gas-phase reaction CH3C(CH2)OH → CH3CCH + H2O; CCSD(T)//PBE0-D3(BJ) (remark: the same calculation in ωB97M-V missed its lab check on main-group barriers); enthalpy of activation at 298 K for a single step: 331.4 kJ mol⁻¹
gas-phase reaction BH2I → BI + H2; RPBE//PBE0-D3(BJ) (remark: the same calculation in ωB97M-V missed its lab check on main-group barriers); enthalpy of activation at 298 K for a single step: 332.4 kJ mol⁻¹
the gas-phase reaction Ti(C5Me5)(OMe)3 + H2O → Ti(C5Me5)(OH)(OMe)2 + MeOH; ωB97M-V//PBE0-D3(BJ) (remark: not checked against measurements; the barrier from the reactants' complex may be much higher); enthalpy of activation at 298 K (one step, relative to separated reactants): 15.4 kJ mol⁻¹; one-step free-energy barrier at T = 298 K and p = 1 bar, measured from the isolated reactants: 69 kJ mol⁻¹; one-step free-energy barrier at T = 500 K and p = 1 bar, measured from the isolated reactants: 103 kJ mol⁻¹; one-step free-energy barrier at T = 700 K and p = 1 bar, measured from the isolated reactants: 136 kJ mol⁻¹
gas-phase protolysis Rh(CH2CHCHCH2)Cp + N2H4 → Rh(CH2CHCHCH2)(NH2NH) + CpH; PW6B95-D3(BJ)//ωB97X-D3(BJ) (remark: the same calculation in ωB97M-V missed its lab check on activation energies); ΔH‡ (298 K, singlet path, vs. separated reactants): 144.6 kJ mol⁻¹
gas-phase oxidative addition Rh(C2H4)(acac) + H2O → RhH(C2H4)(acac)(OH), acac: acetylacetonate; r²SCAN-D4//ωB97X-D3(BJ) (remark: the same calculation in ωB97M-V missed its lab check on activation energies); ΔH‡ (298 K, singlet path, vs. separated reactants): -25.6 kJ mol⁻¹
gas-phase reaction Ru(C2H5)Cp(CO) + C6H5OH → RuH(OC6H5)(C2H5)Cp(CO), second reactant: a molecular model of a phenolic hydroxyl; surface modeled: an oxidised carbon mask, or a resist; PBE0-D3(BJ)//ωB97X-D3(BJ) (remark: not checked against measurements); ΔH‡ (298 K, singlet path, vs. separated reactants): 81.7 kJ mol⁻¹
gas-phase reaction GeMe3Et → GeHMe3 + C2H4; ωB97M(2)//PBE0-D3(BJ) (remark: not checked against measurements); ΔH‡ (298 K), one step: 402.5 kJ mol⁻¹
gas-phase reaction P(NMe2)3 + H2O → P(NMe2)2(OH) + HNMe2; PBE0-D3(BJ) (remark: not checked against measurements; the barrier from the reactants' complex may be much higher); enthalpy of activation at 298 K (one step, relative to separated reactants): 119.4 kJ mol⁻¹; entropy of activation at 298 K and 1 bar (elementary step, from separated reactants): -167 J/(mol K)